Calculated properties

Task: estimate the r2SCAN+rVV10 result for the (110) surface of LiCd2AlTe4 in I-42m (remark: about 0.4 eV less on a face of like energy).
Answer: IE (semilocal DFT) 5.82 eV and E_vac − E_CBM (semilocal DFT) 3.73 eV

Task: estimate the r2SCAN+rVV10 result for the (010) surface of Cd6Zn(SH)S6Cl in Pmn21 (remark: about 1.0 eV less on a face of like energy).
Answer: IE (semilocal DFT) 7.18 eV and E_vac − E_CBM (semilocal DFT) 5.38 eV

Task: estimate the r2SCAN result for the (100) surface plane of Ca₂LaGa₃HfSi₂O₁₄ in C2, No. 5 (atoms: as cut, against: SiC).
Answer: IE (semilocal DFT) 6.98 eV, E_vac − E_CBM (semilocal DFT) 2.20 eV, conduction band offset relative to cubic SiC (semilocal DFT) 2.28 eV, semilocal valence band offset (hole barrier from cubic SiC) 0.78 eV and minimum barrier height (electron or hole) from cubic SiC in semilocal DFT 0.78 eV

Q: What does r2SCAN give for the (101) surface plane of Zn₂PCl in I-42d, No. 122 (remark: from the mean of two faces 0.4 eV apart)?
A: The IE (semilocal DFT) is 5.78 eV and the E_vac − E_CBM (semilocal DFT) is 3.38 eV.

Task: estimate the r2SCAN+U result for the (10-10) surface plane of MgNiScTaO₆ in R3, No. 146 (against: GaAs) (remark: a learned potential puts a cut that couldn't be used 0.26 J/m² lower).
Answer: IE (semilocal DFT) 6.78 eV and E_vac − E_CBM (semilocal DFT) 2.71 eV

Task: estimate the r2SCAN+rVV10 result for the (0001) surface plane of Li₂(NH₃)₂Te in P-3m1, No. 164 (remark: the crystal distorts in a learned potential).
Answer: IE (semilocal DFT) 2.74 eV and E_vac − E_CBM (semilocal DFT) 1.50 eV

Q: What does r2SCAN+rVV10 give for the (010) surface plane of Ga₆SbIO₁₄F₂ in C2/m, No. 12?
A: The IE (semilocal DFT) is 8.20 eV and the E_vac − E_CBM (semilocal DFT) is 7.13 eV.

Task: estimate the r2SCAN result for the (11-1) surface plane of KNa₃Ga₄Te₈ in P2₁, No. 4 (against: water) (remark: from the mean of two faces 1.2 eV apart; about 0.3 eV more on a face of like energy).
Answer: IE (semilocal DFT) 5.30 eV and E_vac − E_CBM (semilocal DFT) 3.28 eV

Task: estimate the r2SCAN+rVV10 result for the (001) surface of LiCd3InS5 in Pm.
Answer: IE (semilocal DFT) 6.64 eV and E_vac − E_CBM (semilocal DFT) 5.28 eV

Q: What does r2SCAN+U+rVV10 give for the (001) surface plane of W₃Re₂O₁₆ in C2, No. 5?
A: The IE (semilocal DFT) is 8.80 eV and the E_vac − E_CBM (semilocal DFT) is 6.02 eV.

Task: estimate the r2SCAN+rVV10 result for the (110) surface of HgBeO2 in I-4m2.
Answer: IE (semilocal DFT) 6.11 eV and E_vac − E_CBM (semilocal DFT) 4.79 eV

Task: estimate the r2SCAN result for the (10-10) surface plane of SbSi₆N₇ in P31c, No. 159.
Answer: IE (semilocal DFT) 5.46 eV and E_vac − E_CBM (semilocal DFT) 2.51 eV

Task: estimate the r2SCAN+rVV10 result for the (110) surface of GeSi2O6 in C2/c (atoms: as cut, against: GaAs).
Answer: IE (semilocal DFT) 9.56 eV, E_vac − E_CBM (semilocal DFT) 4.30 eV, conduction-band discontinuity ΔEC with respect to GaAs (no hybrid-functional correction) -0.21 eV, hole injection barrier from GaAs without a hybrid functional 4.43 eV and semilocal min(CBO, VBO) vs. GaAs -0.21 eV

Task: estimate the r2SCAN result for the (20-1) surface plane of Li₂VF₆ in C2/m, No. 12.
Answer: IE (semilocal DFT) 7.19 eV and E_vac − E_CBM (semilocal DFT) 6.48 eV

Task: estimate the r2SCAN+rVV10 result for the (001) surface plane of Cs₂LiMgAsTe in P2₁/m, No. 11.
Answer: IE (semilocal DFT) 1.80 eV and E_vac − E_CBM (semilocal DFT) 0.03 eV

Q: What does r2SCAN give for the (112) surface plane of SmAlO₃ in Pnma, No. 62 (against: SiC) (remark: about 0.5 eV less on a face of like energy; 4f levels left out)?
A: The IE (semilocal DFT) is 7.24 eV and the E_vac − E_CBM (semilocal DFT) is 1.91 eV.

Task: estimate the r2SCAN result for the (010) surface of Gd2ScGaO6 in P21/c (against: GaN).
Answer: IE (semilocal DFT) 6.69 eV and E_vac − E_CBM (semilocal DFT) 1.82 eV

Q: What does r2SCAN+rVV10 give for the (010) surface plane of Ba₂BeSiO₂N₂ in Pmna, No. 53?
A: The IE (semilocal DFT) is 3.57 eV and the E_vac − E_CBM (semilocal DFT) is -0.03 eV.

Task: estimate the r2SCAN+rVV10 result for the (110) surface plane of La₂YAlO₆ in Cmc2₁, No. 36.
Answer: IE (semilocal DFT) 4.81 eV and E_vac − E_CBM (semilocal DFT) 0.33 eV

Q: What does r2SCAN give for the (100) surface of Ba2ZnO2F2 in Cmce?
A: The IE (semilocal DFT) is 2.26 eV and the E_vac − E_CBM (semilocal DFT) is 0.24 eV.

Task: estimate the r2SCAN+rVV10 result for the (0001) surface plane of Ba₂Sr₄Cd₃Mo₃O₁₈ in P-3, No. 147 (against: GaAs).
Answer: IE (semilocal DFT) 5.24 eV and E_vac − E_CBM (semilocal DFT) 2.48 eV

Q: What does r2SCAN+rVV10 give for the (100) surface plane of PbUO₄ in Pbcm, No. 57 (atoms: as cut)?
A: The IE (semilocal DFT) is 3.39 eV and the E_vac − E_CBM (semilocal DFT) is 1.72 eV.

Task: estimate the r2SCAN+rVV10 result for the (001) surface of WO(PO4)F in P-1.
Answer: IE (semilocal DFT) 9.11 eV and E_vac − E_CBM (semilocal DFT) 5.53 eV

Q: What does r2SCAN+rVV10 give for the (110) surface plane of zinc-blende BePo (atoms: as cut)?
A: The IE (semilocal DFT) is 4.71 eV and the E_vac − E_CBM (semilocal DFT) is 2.83 eV.

Q: What does r2SCAN give for the (010) surface plane of monoclinic LaNbO₄ (against: InP)?
A: The IE (semilocal DFT) is 7.15 eV and the E_vac − E_CBM (semilocal DFT) is 2.86 eV.

Q: What does r2SCAN+rVV10 give for the (201) surface plane of Bi₂Mo₅O₁₈ in C2, No. 5?
A: The IE (semilocal DFT) is 8.05 eV and the E_vac − E_CBM (semilocal DFT) is 5.46 eV.

Task: estimate the r2SCAN+rVV10 result for the (11-20) surface of RaBON in R-3c (remark: about 2.1 eV more on a face of like energy; the crystal distorts in a learned potential).
Answer: IE (semilocal DFT) 1.64 eV and E_vac − E_CBM (semilocal DFT) -1.03 eV

Q: What does r2SCAN+rVV10 give for the (001) surface of V2O5 in C2/m?
A: The IE (semilocal DFT) is 9.58 eV and the E_vac − E_CBM (semilocal DFT) is 7.17 eV.
When V2O5 (Pmmn) is measured, the electron affinity is 6.46 eV.

Task: estimate the r2SCAN+rVV10 result for the (001) surface plane of CsKPtTe₂Se in P-1, No. 2.
Answer: IE (semilocal DFT) 3.38 eV and E_vac − E_CBM (semilocal DFT) 2.40 eV

Q: What does r2SCAN+rVV10 give for the (001) surface plane of ReSb₅O₁₂(SO₄)₄ in P-1, No. 2?
A: The IE (semilocal DFT) is 9.46 eV and the E_vac − E_CBM (semilocal DFT) is 7.44 eV.

Q: What does r2SCAN give for the (112) surface of YScO3 in Pnma (against: SiC)?
A: The IE (semilocal DFT) is 6.74 eV and the E_vac − E_CBM (semilocal DFT) is 1.64 eV.

Task: estimate the r2SCAN+U+rVV10 result for the (021) surface plane of CaMo₃F₂₀ in P-1, No. 2.
Answer: IE (semilocal DFT) 9.94 eV and E_vac − E_CBM (semilocal DFT) 6.67 eV